HSE06 on r²SCAN+rVV10 geometries predicts that (Y, Al) co-substituted perovskite SrTiO$_{3}$ (6 Y on Sr sites and 6 Al on Ti sites per 8 formula units) (single SQS, relaxed to zero stress) (remark: not checked against measurements) has an energy relative to 0.25 perovskite SrTiO3 + 0.75 perovskite YAlO3 of 174.1 meV per formula unit.